First-principles data

BrCd2Sb (space group P3m1, #156)
functional: PET-OMat-S (machine-learned potential)
ΔHf: -0.33 eV atom⁻¹